Relaxed structures from a DFT study of P on As's site at the Ga core of the 30° Shockley partial in GaAs (F-43m)

They can include metastable forms and reference structures, such as a clean host or a free molecule. Learned potentials proposed many of the starting structures, and made any amorphous part.

The defect in the dipole's cell (As287Ga288P, charge -2), relaxed in r2SCAN:
576
Lattice="21.4436 -19.6645 0.9696 20.3312 19.6645 -0.8532 0 0 16.0337" pbc="T T T"
As 12.494 9.405 -0.365
Ga 28.73 10.239 -0.28
As 17.194 6.129 -0.189
As 24.154 6.125 -0.152
Ga 19.513 6.94 -0.154
Ga 26.46 6.944 -0.201
As 19.491 9.395 -0.164
As 26.432 9.394 -0.204
Ga 14.827 10.214 -0.236
Ga 21.808 10.212 -0.154
As 14.854 12.676 -0.206
Ga 24.219 3.673 -0.1
As 21.814 12.666 -0.116
Ga 17.186 13.487 -0.13
Ga 24.128 13.49 -0.141
As 24.159 15.943 -0.064
Ga 15.156 0.391 0.035
As 17.247 15.942 -0.042
Ga 19.579 16.775 -0.011
As 12.894 -0.438 0.065
Ga 26.86 -2.857 0.233
Ga 12.953 -2.892 0.265
As 31.64 -3.582 0.391
Ga 10.732 -6.253 0.474
Ga 31.623 -6.066 0.492
As 10.718 -3.847 0.476
As 8.4 -6.996 0.608
Ga 6.133 -2.872 0.745
Ga 33.99 -2.796 0.862
As 6.213 -0.409 0.936
Ga 3.957 0.419 0.982
As 41.198 -0.425 1.113
Ga 38.918 0.412 1.168
As 4.225 2.876 1.216
As 34.15 -0.348 1.28
Ga 6.594 3.666 1.291
As 6.641 6.134 1.377
Ga 34.426 3.728 1.519
As 34.518 6.173 1.542
Ga 8.986 6.925 1.548
Ga 11.328 10.253 1.612
As 11.415 2.794 1.674
P 32.189 3.006 1.69
As 13.686 6.122 1.714
Ga 29.912 7.004 1.674
As 29.895 9.439 1.699
Ga 13.727 3.658 1.785
As 27.625 6.136 1.793
Ga 16.011 6.94 1.799
As 16 9.4 1.782
As 22.964 9.391 1.846
Ga 18.325 10.212 1.838
Ga 25.274 10.209 1.81
As 25.27 12.656 1.846
As 9.515 -0.612 1.948
As 18.434 2.855 1.9
As 25.383 2.857 1.909
Ga 20.743 3.67 1.914
Ga 27.679 3.68 1.851
As 20.681 6.124 1.859
Ga 22.992 6.939 1.853
As 18.341 12.669 1.876
Ga 20.663 13.489 1.898
As 23.22 -0.42 2.044
As 30.059 -0.388 1.95
Ga 11.703 0.358 2.047
Ga 18.577 0.404 2.046
Ga 25.518 0.404 2.006
As 20.711 15.944 1.983
Ga 23.032 16.779 1.966
As 16.289 -0.419 2.075
As 18.723 -16.789 2.215
Ga 21.039 -15.959 2.184
As 21.043 -3.687 2.185
Ga 16.401 -2.871 2.2
Ga 23.354 -2.871 2.187
As 21.107 -13.503 2.256
Ga 16.492 -12.679 2.315
Ga 23.43 -12.685 2.268
As 16.5 -10.228 2.335
As 23.452 -10.227 2.291
Ga 18.809 -9.41 2.291
Ga 25.778 -9.413 2.336
As 18.79 -6.957 2.27
As 25.771 -6.954 2.305
Ga 14.158 -6.151 2.338
Ga 21.1 -6.141 2.254
As 14.111 -3.702 2.275
As 28.058 -3.669 2.281
Ga 30.38 -2.806 2.318
Ga 28.097 -6.128 2.375
Ga 32.17 0.729 2.357
As 30.45 -10.259 2.478
Ga 11.883 -9.44 2.459
As 11.87 -7.007 2.48
As 32.792 -6.933 2.532
Ga 9.556 -2.964 2.464
Ga 7.243 -6.188 2.632
As 7.255 -3.753 2.701
Ga 35.133 -6.146 2.754
As 35.186 -3.686 2.841
Ga 37.544 -2.89 2.941
Ga 7.535 0.383 2.932
As 2.82 -0.421 2.977
Ga 0.543 0.417 3.037
As 37.779 -0.437 3.155
Ga 35.498 0.365 3.249
As 7.787 2.831 3.3
As 35.597 2.853 3.46
Ga 10.165 3.586 3.602
Ga 31.112 3.837 3.646
As 10.162 6.076 3.585
Ga 33.38 6.997 3.562
As 12.495 9.407 3.644
As 31.056 6.253 3.674
Ga 12.49 6.929 3.691
Ga 28.741 10.231 3.726
As 14.931 2.846 3.831
As 28.857 2.866 3.834
As 17.191 6.125 3.82
Ga 26.466 6.952 3.802
As 19.491 9.394 3.844
As 26.435 9.401 3.803
Ga 14.826 10.222 3.773
As 14.847 12.686 3.804
As 21.917 2.854 3.929
Ga 17.247 3.669 3.884
Ga 24.218 3.672 3.907
As 24.16 6.126 3.855
Ga 19.51 6.939 3.855
Ga 21.809 10.212 3.854
As 21.818 12.667 3.891
Ga 17.181 13.49 3.884
Ga 24.134 13.491 3.867
As 24.174 15.945 3.943
Ga 22.055 0.402 4.036
Ga 28.914 0.387 3.971
As 17.235 15.945 3.978
Ga 19.566 16.777 4.002
As 12.806 -0.442 4.111
As 19.761 -0.417 4.053
As 26.631 -0.419 4.051
Ga 15.094 0.395 4.057
As 22.181 -16.784 4.18
Ga 17.564 -15.965 4.23
Ga 24.518 -15.96 4.194
As 17.574 -3.69 4.206
As 24.533 -3.691 4.215
Ga 19.873 -2.869 4.177
Ga 26.85 -2.863 4.249
As 17.638 -13.507 4.302
As 24.586 -13.501 4.273
Ga 19.951 -12.686 4.268
Ga 26.924 -12.694 4.339
As 19.967 -10.229 4.292
Ga 15.349 -9.407 4.349
Ga 22.284 -9.413 4.291
As 15.327 -6.96 4.333
As 22.268 -6.957 4.268
Ga 17.629 -6.14 4.274
Ga 24.588 -6.144 4.293
Ga 12.943 -2.89 4.278
As 13.05 -10.236 4.44
As 26.952 -10.227 4.353
As 29.298 -6.933 4.405
As 31.658 -3.582 4.397
Ga 29.287 -9.41 4.457
Ga 10.701 -6.169 4.486
Ga 31.628 -6.066 4.497
As 10.664 -3.726 4.492
As 8.397 -6.993 4.616
Ga 6.162 -2.895 4.747
Ga 32.254 0.668 4.847
Ga 34.036 -2.845 4.855
As 6.312 -0.433 4.901
Ga 4.03 0.412 4.969
As 41.152 -0.423 5.139
Ga 38.864 0.412 5.208
As 4.239 2.873 5.218
As 34.364 -0.431 5.274
Ga 6.601 3.67 5.292
As 6.645 6.137 5.38
Ga 34.511 3.754 5.49
As 34.537 6.192 5.544
As 32.225 2.987 5.631
Ga 8.989 6.923 5.556
Ga 11.327 10.254 5.621
As 11.394 2.795 5.682
As 13.681 6.115 5.724
Ga 29.909 7.001 5.709
As 29.896 9.437 5.718
Ga 13.72 3.647 5.799
Ga 27.682 3.688 5.823
As 27.62 6.141 5.8
Ga 16.007 6.937 5.807
As 15.999 9.397 5.787
Ga 18.325 10.209 5.845
Ga 25.274 10.206 5.819
As 30.245 -0.345 5.939
As 18.437 2.856 5.908
As 25.384 2.858 5.914
Ga 20.745 3.67 5.923
As 20.683 6.124 5.866
Ga 22.994 6.938 5.859
As 22.964 9.39 5.854
As 18.344 12.665 5.881
As 25.267 12.653 5.857
Ga 20.666 13.488 5.904
Ga 18.59 0.404 6.038
Ga 25.486 0.404 6.041
As 20.717 15.943 5.985
Ga 23.037 16.781 5.968
As 16.305 -0.421 6.057
As 23.198 -0.422 6.066
Ga 11.588 0.36 6.089
As 18.705 -16.787 6.222
Ga 21.028 -15.96 6.193
As 21.041 -3.687 6.196
Ga 16.404 -2.873 6.201
Ga 23.35 -2.872 6.198
As 21.102 -13.503 6.265
Ga 16.505 -12.664 6.32
Ga 23.426 -12.683 6.277
As 16.507 -10.216 6.344
As 23.452 -10.224 6.299
Ga 18.814 -9.404 6.301
Ga 25.78 -9.41 6.345
As 18.791 -6.953 6.281
As 25.777 -6.949 6.313
Ga 14.161 -6.154 6.341
Ga 21.1 -6.139 6.265
As 14.115 -3.705 6.277
As 28.076 -3.656 6.285
Ga 30.402 -2.779 6.314
Ga 28.105 -6.12 6.381
As 30.45 -10.26 6.487
Ga 11.883 -9.441 6.453
As 11.871 -7.009 6.454
As 32.789 -6.932 6.543
Ga 7.241 -6.194 6.645
Ga 9.539 -2.97 6.56
As 7.241 -3.76 6.729
Ga 35.129 -6.147 6.776
As 35.173 -3.688 6.879
Ga 37.524 -2.879 6.961
As 9.573 -0.604 7.023
As 2.847 -0.418 6.954
Ga 0.568 0.417 7.018
Ga 7.397 0.396 6.965
As 37.694 -0.418 7.204
Ga 35.401 0.444 7.334
As 7.763 2.834 7.31
As 35.596 2.901 7.486
Ga 10.154 3.576 7.619
As 10.157 6.069 7.597
Ga 33.378 6.989 7.57
Ga 31.085 3.735 7.677
As 31.073 6.183 7.682
Ga 12.485 6.926 7.7
As 12.493 9.404 7.652
Ga 28.732 10.234 7.735
As 14.94 2.843 7.838
As 28.815 2.887 7.84
As 17.194 6.129 7.828
Ga 26.462 6.943 7.814
As 26.433 9.393 7.813
Ga 14.827 10.213 7.781
As 14.854 12.675 7.811
Ga 29.003 0.443 7.907
As 21.919 2.853 7.939
Ga 17.25 3.673 7.89
Ga 24.223 3.673 7.915
As 24.156 6.125 7.865
Ga 19.513 6.94 7.863
As 19.491 9.395 7.853
Ga 21.809 10.212 7.863
As 21.814 12.666 7.901
Ga 17.186 13.486 7.887
Ga 24.128 13.49 7.876
As 26.702 -0.408 8.028
As 17.247 15.942 7.975
As 24.159 15.942 7.953
Ga 19.579 16.775 8.006
As 12.894 -0.438 8.082
As 19.74 -0.417 8.068
Ga 15.156 0.391 8.052
Ga 22.034 0.4 8.054
As 22.186 -16.785 8.181
Ga 24.522 -15.961 8.196
As 17.565 -3.688 8.216
As 24.542 -3.684 8.221
Ga 19.866 -2.869 8.186
Ga 26.86 -2.856 8.249
Ga 17.576 -15.959 8.251
As 17.639 -13.501 8.312
As 24.588 -13.502 8.278
Ga 19.952 -12.683 8.278
Ga 26.926 -12.698 8.346
As 19.971 -10.227 8.301
Ga 22.287 -9.41 8.3
As 15.319 -6.961 8.343
As 22.273 -6.954 8.276
Ga 17.622 -6.139 8.284
Ga 24.593 -6.14 8.3
Ga 12.953 -2.892 8.282
As 13.038 -10.233 8.448
As 26.952 -10.231 8.362
Ga 15.343 -9.41 8.358
As 29.294 -6.935 8.415
As 31.642 -3.583 8.408
Ga 29.285 -9.411 8.464
Ga 10.732 -6.253 8.491
Ga 31.623 -6.066 8.508
As 10.718 -3.847 8.493
As 8.401 -6.999 8.624
Ga 6.133 -2.873 8.762
Ga 33.998 -2.806 8.879
As 6.213 -0.41 8.953
Ga 3.956 0.419 8.998
As 41.196 -0.426 9.129
Ga 38.916 0.412 9.184
As 4.223 2.876 9.232
As 34.158 -0.364 9.299
Ga 6.592 3.665 9.308
As 6.64 6.134 9.394
Ga 34.488 3.747 9.53
As 34.529 6.187 9.559
Ga 8.986 6.924 9.565
Ga 11.327 10.253 9.629
As 11.414 2.794 9.691
As 32.187 2.999 9.699
As 13.686 6.122 9.731
Ga 29.911 7.001 9.695
As 29.896 9.437 9.717
Ga 13.727 3.658 9.802
As 27.625 6.136 9.81
Ga 16.011 6.94 9.816
As 16 9.4 9.799
Ga 25.276 10.208 9.827
As 18.436 2.856 9.917
As 25.385 2.857 9.926
Ga 20.746 3.67 9.931
Ga 27.681 3.682 9.868
As 20.682 6.123 9.876
Ga 22.994 6.938 9.87
As 22.965 9.39 9.863
Ga 18.325 10.212 9.855
As 18.341 12.669 9.893
As 25.27 12.655 9.863
Ga 20.663 13.489 9.915
As 9.515 -0.613 9.967
As 30.043 -0.406 9.969
Ga 25.521 0.404 10.022
As 20.711 15.944 10
Ga 23.031 16.779 9.983
As 16.29 -0.419 10.092
As 23.222 -0.419 10.06
Ga 11.703 0.358 10.065
Ga 18.578 0.404 10.062
As 18.724 -16.789 10.231
Ga 21.039 -15.96 10.2
As 21.044 -3.686 10.201
Ga 16.401 -2.87 10.217
Ga 23.354 -2.871 10.204
As 21.106 -13.503 10.273
Ga 16.501 -12.668 10.332
Ga 23.429 -12.686 10.284
As 23.451 -10.228 10.308
Ga 18.813 -9.405 10.308
As 18.792 -6.954 10.287
As 25.768 -6.957 10.322
Ga 21.102 -6.138 10.271
As 14.111 -3.702 10.292
As 28.052 -3.678 10.298
Ga 30.372 -2.819 10.334
As 16.505 -10.22 10.352
Ga 25.777 -9.415 10.353
Ga 14.158 -6.151 10.355
Ga 28.093 -6.135 10.392
Ga 32.167 0.659 10.398
As 30.449 -10.259 10.495
Ga 11.884 -9.441 10.477
As 11.87 -7.008 10.497
As 32.792 -6.933 10.549
Ga 9.556 -2.964 10.481
Ga 7.245 -6.191 10.649
As 7.256 -3.755 10.717
Ga 35.134 -6.15 10.773
As 35.188 -3.692 10.861
Ga 7.535 0.383 10.949
Ga 37.545 -2.891 10.959
As 2.82 -0.421 10.993
Ga 0.543 0.417 11.053
As 37.781 -0.438 11.173
Ga 35.501 0.365 11.267
As 7.787 2.831 11.317
As 35.613 2.853 11.484
Ga 10.164 3.586 11.619
As 10.162 6.076 11.602
Ga 33.382 6.994 11.583
Ga 31.085 3.848 11.724
As 31.053 6.261 11.703
Ga 12.49 6.929 11.708
As 12.494 9.407 11.661
Ga 28.743 10.227 11.746
As 14.932 2.846 11.847
As 17.191 6.125 11.837
Ga 26.467 6.951 11.821
As 26.436 9.4 11.821
Ga 14.825 10.221 11.791
As 14.847 12.685 11.823
As 21.921 2.854 11.947
As 28.843 2.862 11.861
Ga 17.248 3.669 11.9
Ga 24.224 3.671 11.927
As 24.162 6.125 11.873
Ga 19.511 6.938 11.872
As 19.491 9.394 11.861
Ga 21.809 10.212 11.87
As 21.818 12.667 11.907
Ga 17.18 13.489 11.901
Ga 24.134 13.491 11.883
Ga 28.913 0.381 11.994
As 17.235 15.945 11.996
As 24.174 15.945 11.959
Ga 19.566 16.777 12.02
As 12.806 -0.442 12.128
As 19.762 -0.416 12.069
As 26.629 -0.421 12.07
Ga 15.095 0.395 12.074
Ga 22.056 0.402 12.052
As 22.179 -16.784 12.198
Ga 24.517 -15.96 12.212
As 17.574 -3.689 12.223
As 24.531 -3.692 12.232
Ga 19.873 -2.868 12.193
Ga 17.575 -15.965 12.254
As 17.64 -13.506 12.319
As 24.586 -13.501 12.29
Ga 19.952 -12.686 12.285
As 19.968 -10.229 12.309
Ga 22.284 -9.413 12.308
As 15.327 -6.96 12.35
As 22.268 -6.958 12.285
Ga 17.629 -6.139 12.291
Ga 24.587 -6.146 12.31
Ga 12.943 -2.89 12.295
Ga 26.847 -2.866 12.266
Ga 26.923 -12.694 12.356
As 26.952 -10.228 12.37
Ga 15.349 -9.406 12.366
As 29.298 -6.935 12.422
As 31.657 -3.583 12.414
As 13.05 -10.237 12.457
Ga 29.286 -9.411 12.474
Ga 10.701 -6.17 12.503
Ga 31.628 -6.067 12.515
As 10.664 -3.727 12.509
As 8.398 -6.996 12.634
Ga 6.162 -2.896 12.763
Ga 34.037 -2.845 12.872
As 6.311 -0.433 12.917
Ga 32.252 0.654 12.883
Ga 4.03 0.412 12.986
As 41.153 -0.423 13.157
Ga 38.866 0.413 13.226
As 4.239 2.873 13.235
As 34.371 -0.433 13.295
Ga 6.601 3.67 13.309
As 6.645 6.137 13.397
Ga 34.507 3.749 13.508
As 34.536 6.188 13.564
Ga 8.989 6.923 13.573
Ga 11.327 10.254 13.638
As 11.394 2.795 13.698
As 32.225 2.972 13.682
As 13.681 6.115 13.741
Ga 29.91 7 13.739
As 29.896 9.436 13.743
Ga 13.72 3.647 13.815
As 27.621 6.14 13.821
Ga 16.008 6.936 13.824
As 15.999 9.397 13.805
Ga 25.274 10.206 13.837
As 18.437 2.856 13.924
As 25.386 2.858 13.939
Ga 20.746 3.67 13.939
Ga 27.684 3.686 13.854
As 20.683 6.123 13.883
Ga 22.994 6.938 13.876
As 22.964 9.39 13.87
Ga 18.325 10.209 13.862
As 18.344 12.665 13.898
As 25.267 12.653 13.874
Ga 20.666 13.488 13.92
As 30.238 -0.35 13.964
As 20.717 15.943 14.002
Ga 23.037 16.781 13.985
As 16.306 -0.421 14.074
As 23.196 -0.422 14.083
Ga 11.589 0.36 14.105
Ga 18.59 0.404 14.054
Ga 25.484 0.404 14.059
As 18.706 -16.787 14.249
Ga 21.028 -15.96 14.215
As 21.041 -3.687 14.213
Ga 16.404 -2.873 14.218
Ga 23.35 -2.873 14.216
As 21.102 -13.503 14.283
Ga 16.504 -12.666 14.337
Ga 23.426 -12.683 14.294
As 23.452 -10.224 14.317
Ga 18.814 -9.405 14.318
As 18.79 -6.954 14.298
As 25.776 -6.95 14.33
Ga 21.1 -6.14 14.282
As 14.115 -3.706 14.294
As 28.073 -3.659 14.302
Ga 30.398 -2.783 14.332
As 16.506 -10.218 14.362
Ga 25.78 -9.411 14.362
Ga 14.161 -6.154 14.358
Ga 28.104 -6.122 14.398
As 30.45 -10.26 14.505
Ga 11.883 -9.442 14.47
As 11.871 -7.009 14.471
As 32.789 -6.931 14.561
Ga 9.54 -2.97 14.577
Ga 7.241 -6.193 14.662
As 7.241 -3.76 14.745
Ga 35.128 -6.145 14.794
As 35.17 -3.684 14.899
Ga 37.523 -2.878 14.978
As 9.573 -0.604 15.04
As 2.847 -0.418 14.971
Ga 0.569 0.417 15.036
Ga 7.397 0.396 14.982
As 37.699 -0.418 15.222
As 7.763 2.833 15.326
Ga 35.407 0.445 15.352
As 35.579 2.901 15.514
Ga 10.155 3.576 15.635
As 10.157 6.069 15.613
Ga 33.374 6.988 15.589
As 31.076 6.165 15.708
Ga 12.486 6.926 15.717
Ga 31.118 3.708 15.758
Ga 28.996 0.441 15.93
As 14.94 2.843 15.855
As 28.83 2.885 15.868
Ga 17.249 3.673 15.907
As 26.698 -0.409 16.047
As 21.916 2.852 15.957
As 19.739 -0.418 16.085
Ga 22.032 0.399 16.071
As 22.188 -16.785 16.201
Ga 24.524 -15.961 16.214
As 17.565 -3.689 16.234
As 24.541 -3.685 16.239
Ga 19.865 -2.87 16.204
Ga 17.564 -15.959 16.276
As 17.636 -13.502 16.33
As 24.589 -13.502 16.295
Ga 19.95 -12.684 16.296
As 19.97 -10.228 16.318
Ga 22.286 -9.41 16.317
As 22.273 -6.955 16.293
Ga 17.621 -6.14 16.301
Ga 24.593 -6.14 16.317
Ga 26.927 -12.698 16.364
As 26.952 -10.231 16.379
Ga 15.341 -9.412 16.375
As 15.318 -6.963 16.361
As 29.294 -6.934 16.432
As 13.037 -10.234 16.465
Ga 29.285 -9.41 16.482
